{"compound": "GaAlPSb", "space_group": "Pmm2", "method": "HSE06", "remark": "doubtful: the step to a band edge, which was taken from another method's bands, may not hold here", "calculated E_g [eV]": 1.02}